According to optB88-vdW//rev-vdW-DF2, the decomposition of surface-bound SiCl<sub>3</sub>N(CH<sub>3</sub>)<sub>2</sub> to surface-bound N(CH<sub>3</sub>)<sub>2</sub> and SiCl<sub>3</sub> on silicon-terminated Mo<sub>5</sub>Si<sub>3</sub>(110) (remark: not checked against measurements) has a reaction energy (each species adsorbed separately) of -1.22 eV.
According to rev-vdW-DF2, the reaction Ta(N(CH3)2)2(NH)* → Ta(N(CH3)2)2N* + H* on N-terminated ε-TaN(10-11) (remark: this method puts whole depositions too far uphill) has a reaction energy (each species adsorbed separately) of -0.82 eV.
At the r2SCAN+rVV10 level, the reaction [C4H7O]* + Mo(PhEt)2 → [C4H7O]Mo(PhEt)* + PhEt (Mo(PhEt)2 = bis(ethylbenzene)molybdenum) at a full inhibitor layer of butanal (bound by butanal → C4H7O* + ½ H2; 4.0 per nm²), less one molecule per cell, on clean W(110) (1.48 nm² supercell) (remark: not checked against measurements) shows a reaction energy (from the separated reactants to the separated products) of -1.02 eV.
According to RPBE//rev-vdW-DF2, AlH<sub>2</sub>(ads) → AlH(ads) + H(ads) on Al-terminated θ-phase CuAl<sub>2</sub>(001) (remark: this method puts whole depositions too far uphill) has a reaction energy (each species adsorbed separately) of 0.12 eV.
At the HSE06-D3(BJ)//r2SCAN+rVV10 level, the etch step PF3(g) → F (on 2 Mg) + PF2 (on 2 Mg and 1 O) (PF3 breaking its P-F bond) on pristine MgO(100) (1.41 nm² surface cell) (remark: not checked against measurements; the product is barely a minimum) shows a reaction energy (from the separated reactants to the product) of -0.35 eV.
According to optB88-vdW//rev-vdW-DF2, the reaction Ta(CH3)3Cl* → Ta(CH3)3* + Cl* on Si-terminated TaSi2(10-12) (remark: this method puts whole depositions too far uphill; the surface itself rearranges) has a reaction energy (each species adsorbed separately) of -0.60 eV.
According to rev-vdW-DF2//r2SCAN+rVV10, the reaction N-H* + HfCl4 → N-HfCl3* + HCl at a full inhibitor layer of dichlorodimethylsilane (bound by SiMe2Cl2 + H* → SiC2H6Cl* + HCl; 2.6 per nm²), less one molecule per cell, on amorphous Si3N4 with 4.3 NH2 and 4.3 NH per nm² (1.16 nm² cell) (remark: not checked against measurements; its edge-sharing tetrahedra may be unusually reactive; one patch of a glass that a learned potential made; the slab has a lower form) has a reaction energy (from the separated reactants to the separated products) of 0.12 eV.
At the r2SCAN+rVV10//rev-vdW-DF2 level, scission of surface-bound CH<sub>3</sub>NH<sub>2</sub> into surface-bound CH<sub>3</sub> and NH<sub>2</sub> on Mo(110) (remark: not checked against measurements) shows a reaction energy (each species adsorbed separately) of -1.36 eV.
At the HSE06-D3(BJ)//r2SCAN+rVV10 level, the reaction Si2H6(g) → Si2H5* + H* (dissociative adsorption) at facing atoms of two dimer rows (bare Si and bare Si) on clean Si(001)-2×1 (2.36 nm² cell) (remark: not checked against measurements; a state with two lone dangling bonds may have a lower, spin-polarized form) shows a reaction energy (from the separated reactants to the product) of -2.45 eV.
According to r2SCAN+rVV10//rev-vdW-DF2, the reaction Al(CH3)2* → Al(CH3)* + CH3* on Rh(211) (remark: this method puts whole depositions too far uphill; the slab's lower magnetic state isn't used) has a reaction energy (each species adsorbed separately) of -0.63 eV.
At the RPBE//rev-vdW-DF2 level, the reaction CH3OH* → CH3* + OH* on Ru(0001) precovered with 1.3 (EtCp) per nm² (surface cell area 1.59 nm²) (remark: not checked against measurements) shows a reaction energy (each species adsorbed separately) of -0.41 eV.
According to rev-vdW-DF2//r2SCAN+rVV10, the reaction O-H* + HfCp(NMe2)3 → O-Hf(C5H5)(NMe2)2* + HNMe2 (HfCp(NMe2)3 = (cyclopentadienyl)tris(dimethylamido)hafnium) at a full inhibitor layer of pivalic acid (bound by tBuCOOH + OH* → C5H9O2* + H2O; 2.8 per nm²), less one molecule per cell, on OH-terminated amorphous SiO<sub>2</sub> (4.1 OH nm⁻²) (1.45 nm² supercell) (remark: not checked against measurements; one patch of a glass that a learned potential made; the separated products may be too high; the slab has a lower form) has a reaction energy (from the separated reactants to the separated products) of -0.57 eV.
At the rev-vdW-DF2 level, CHCCHCC* → CCCHCC* + H* on Al/Rh-terminated RhAl(110) (remark: not checked against measurements) shows a reaction energy (each species adsorbed separately) of 0.28 eV.
According to rev-vdW-DF2//r2SCAN+rVV10, the reaction [CH3S]* + MoCl5 → Cl* + [CH3S]MoCl4 at a full inhibitor layer of methanethiol (bound by MeSH + OH* → CH3S* + H2O; 4.5 per nm²), less one molecule per cell, on OH-terminated amorphous Al<sub>2</sub>O<sub>3</sub> (7.2 OH nm⁻²) (1.11 nm² supercell) (remark: not checked against measurements; one patch of a glass that a learned potential made; the slab has a lower form) has a reaction energy (from the separated reactants to the adsorbed products) of -1.60 eV and a reaction energy (from the separated reactants to the separated products) of -0.90 eV.
According to r2SCAN+rVV10//rev-vdW-DF2, the reaction (MeCp)* → cyclo[C(CH2)CHCHCHCH]* + H* on Ir(211) (remark: not checked against measurements) has a reaction energy (each species adsorbed separately) of -0.65 eV.
According to rev-vdW-DF2 on r2SCAN+rVV10 geometries, the reaction In-O + HF → In-F + H-O of one molecule with one In-O bond in amorphous In2O3 (at one 2.18 Å bond picked as typical, with the attacked In bonded to 6 O, and the leaving O to 4 In at angles of 102°, 104° and 128° to the bond) (remark: the same calculation in r2SCAN+rVV10 missed its lab check on reaction energies; a learned potential made the glass; other bonds change too; the search is unsure in glasses with a metal; the molecule falls apart with no barrier) has a reaction energy (from the free gas and the empty glass, negative if favourable) of 0.26 eV.
At the RPBE//rev-vdW-DF2 level, the dissociation of adsorbed SiCl<sub>3</sub>CH<sub>3</sub> into adsorbed SiCl<sub>2</sub>CH<sub>3</sub> and Cl on Ni(111) (remark: not checked against measurements) shows a reaction energy (each species adsorbed separately) of -0.70 eV.
At the ωB97M-V//r2SCAN+rVV10 with a CCSD(T) cluster correction level, the reaction NH2* → NH* + H* (decomposition of an adsorbed fragment; the group's H moves to a surface C atom that is bonded to its site) at two bonded surface atoms (Si-NH2 and bare C) on 4H-polytype SiC(11-20) otherwise covered by H (1.07 nm² surface cell) (remark: not checked against measurements) shows a reaction energy of 0.38 eV.
According to rev-vdW-DF2 on r2SCAN+rVV10 geometries, the reaction Si-C + H2 → Si-H + H-C of one molecule with one Si-C bond in non-crystalline SiCN hydrogenated to 39 at.% H (cell formula Si<sub>36</sub>N<sub>22</sub>C<sub>28</sub>H<sub>54</sub>) (for cleavage of one typical Si–C bond of length 1.92 Å, Si center bound to 2 N and 2 C, departing C bound to 4 Si, angles at C of 98°, 106° and 108° to the bond) (remark: the same calculation in r2SCAN+rVV10 missed its lab check on reaction energies; the glass is a bond-switching model) has a reaction energy (from the free gas and the empty glass, negative if favourable) of 1.32 eV.
According to rev-vdW-DF2//r2SCAN+rVV10, the ligand transfer F* + Si(CH3)4 → CH3* + SiF(CH3)3, which hands CH3 to a top Zr atom (originally bonded to 5 F and 3 O) on fluorinated (-111)-oriented slab of monoclinic ZrO<sub>2</sub> with 18.0 × 10¹⁴ fluorine atoms per cm² (1.33 nm² surface cell) (remark: not checked against measurements; other bonds change too; the starting site has a lower form; the surface is metastable, as it has a lower form) has a reaction energy (from the separated reactants to the adsorbed products, before desorption) of 0.44 eV.
According to rev-vdW-DF2, CH<sub>3</sub>CH(CH<sub>2</sub>)CH<sub>3</sub> transfer from adsorbed Al(CH<sub>3</sub>CH(CH<sub>2</sub>)CH<sub>3</sub>)(Cp) to the Al/Ni-terminated NiAl(110) surface leaving adsorbed Al(Cp) (remark: this method puts whole depositions too far uphill) has a reaction energy (each species adsorbed separately) of -0.07 eV.
According to HSE06-D3(BJ)//r2SCAN+rVV10, the reaction O-H* + Ru(C6H6)(chd) → O-Ru(chd)(C6H6·H)* (Ru(C6H6)(chd) = (benzene)(1,3-cyclohexadiene)ruthenium) on amorphous WO<sub>3</sub> with 4.1 OH/nm² (model of the native oxide on W) (1.46 nm² supercell) (remark: not checked against measurements; one patch of a glass that a learned potential made) has a reaction energy (from the separated reactants to the adsorbed products) of -0.93 eV.
According to r2SCAN+rVV10//rev-vdW-DF2, splitting of chemisorbed SiF<sub>3</sub>I into adsorbed SiF<sub>2</sub>I and a fluorine adatom on Si-terminated CoSi<sub>2</sub>(111) (remark: not checked against measurements) has a reaction energy (each species adsorbed separately) of -0.66 eV.
At the rev-vdW-DF2//r2SCAN+rVV10 level, the etch step (*Si)2(*SiH)GeH + HCl(g) → (*Si)(*SiH)GeHCl + *SiH (HCl breaking the Ge-Si back bond) on H-terminated Si<sub>0.5</sub>Ge<sub>0.5</sub>(100)-(2×1) surface with one H per dimer atom (bonded neighbors of one Ge in the initial state: H (1.54 Å), Si (2.40 Å), Si (2.41 Å), Si (2.44 Å), lateral cell area 1.22 nm²) (remark: not checked against measurements; one random arrangement of the alloy; other bonds change too) shows a reaction energy (from the separated reactants to the product) of 1.43 eV.
According to rev-vdW-DF2, the reaction SiCl2F* → SiCl2* + F* on Si-terminated IrSi(011) (axes b < a < c) (remark: not checked against measurements) has a reaction energy (each species adsorbed separately) of -0.51 eV.
At the optB88-vdW//rev-vdW-DF2 level, Co(CO)(NO)* dissociation into Co(NO)* and CO* on the Al/Co-terminated CoAl(110) surface (remark: this method puts whole depositions too far uphill) shows a reaction energy (each species adsorbed separately) of -0.08 eV.
According to RPBE//rev-vdW-DF2, the reaction CHNH2* → CHNH* + H* on Al-terminated Al3Ta(110) (remark: not checked against measurements) has a reaction energy (each species adsorbed separately) of 0.01 eV.
According to rev-vdW-DF2//r2SCAN+rVV10, the reaction O-H* + Hf(NMe2)4 → O-Hf(NMe2)3* + HNMe2 (Hf(NMe2)4 = tetrakis(dimethylamido)hafnium) at a full inhibitor layer of benzenethiol (bound by PhSH + OH* → C6H5S* + H2O; 4.2 per nm²), less one molecule per cell, on OH-terminated amorphous HfO<sub>2</sub> (6.7 OH nm⁻²) (1.19 nm² supercell) (remark: not checked against measurements; a surface atom is drawn up, over an unknown barrier; one patch of a glass that a learned potential made; the separated products may be too high) has a reaction energy (from the separated reactants to the separated products) of 0.22 eV.
According to optB88-vdW//r2SCAN+rVV10, the reaction Hf(NO3)4 → HfN4O12* (with its ring open) at a full inhibitor layer of acetic acid (bound by AcOH → C2H3O2* + ½ H2; 6.7 per nm²) on clean Cu(111) (1.48 nm² supercell) (remark: not checked against measurements; the inhibitors move aside, over an unknown barrier) has a reaction energy (from the separated reactants to the adsorbed products) of -1.03 eV.
At the RPBE//rev-vdW-DF2 level, dissociation of adsorbed AlH<sub>2</sub>(N(CH<sub>3</sub>)<sub>2</sub>) into adsorbed AlH(N(CH<sub>3</sub>)<sub>2</sub>) and an adsorbed H atom on the Al/Ir-terminated (110) surface of IrAl (remark: this method puts whole depositions too far uphill; a bond is so stretched that an adsorbate may be little more than its pieces) shows a reaction energy (each species adsorbed separately) of -0.21 eV.
According to RPBE//rev-vdW-DF2, cyclo[CH(SiH<sub>2</sub>)CHCHCHCH]* + * → cyclo[CH(SiH)CHCHCHCH]* + H* on NiSi(111) (Ni/Si-terminated) (remark: not checked against measurements) has a reaction energy (each species adsorbed separately) of -0.34 eV.